Compound; Symmetry; System; Theory; Remark; Result
hydroxylated α-Al2O3(0001) slab carrying 15.3 bridging OH groups per square nanometer of surface; -; "surface O atom (bonded to H and 2 Al, and to Al of the adsorbate; 0.1 Å above the adsorbate-free surface's top heavy atom) beside the adsorbed product of the step O-H* + O-AlMeCl* → (O)2AlCl* + CH4 (earlier: AlMe2Cl monomer binds at O-H and loses Me as CH4), areal coverage of 0.73 per square nanometer"; r²SCAN on r²SCAN+rVV10 geometries; the product may have lower forms; "ground-state Bader charge of O -1.52 e; Bader atomic charge q(O) in the core-hole final state, hole charge counted -1.11 e"
α-cristobalite SiO2(101) with 4.9 Q³ silanols/nm²; -; "surface O atom (bonded to H and Si, and to Al of the adsorbate; donating an H bond to O; 0.1 Å below the adsorbate-free surface's top heavy atom) beside intact adsorbed AlMeCl2, areal coverage of 0.61 per square nanometer"; r²SCAN on r²SCAN+rVV10 geometries; -; "ground-state Bader charge of O -1.55 e; Bader atomic charge q(O) in the core-hole final state, hole charge counted -0.95 e"
clean monoclinic HfO2(-111) slab; -; O atom (bonded to Mo, and to Hf of the surface) of intact adsorbed MoO2Cl2, areal coverage of 0.76 per square nanometer; r²SCAN on r²SCAN+rVV10 geometries; -; "ground-state Bader charge of O -0.98 e; Bader atomic charge q(O) in the core-hole final state, hole charge counted -0.65 e; adsorbate Bader electron gain in the core-hole state (overstates charge transfer) 0.35"
hafnon (hafnium silicate); -; (V_Hf–V_O) defect complex, q = -2; r2SCAN; -; "q_Bader(O) averaged over 2 atoms 3.2 Å from the defect center -1.46 e; q_Bader(O) for one atom 3.3 Å from the defect center -1.49 e; q_Bader(Si) for one atom 3.3 Å from the defect center 3.19 e; q_Bader(O) averaged over 3 atoms 3.4 Å from the defect center -1.47 e; q_Bader(Si) for one atom 3.4 Å from the defect center 3.16 e; q_Bader(O) for one atom 3.5 Å from the defect center -1.52 e"
monoclinic zirconia; P21/c; (F_O–H_i) defect complex, charge 0, on the O site with 3 Zr at 2.05 to 2.16 Å, atom: O with 4 Zr at 2.08 to 2.30 Å, 4.0 Å from the defect; r2SCAN; -; "ground-state Bader charge of O -1.34 e; Δq_Bader(O) relative to the pristine bulk 0.02 e"